Simulation summary

| compound | symmetry | case | method | calculated band-gap energy [eV] |
|---|---|---|---|---|
| Cs3RbCu2P2 | Pm | -1.2% biaxial strain in the (100) plane | r2SCAN | 0.98 |
| Ta2MoSe4Te2 | P3m1 | [11-20] axis strained uniaxially by -2.4% | HSE06 | 0.00 |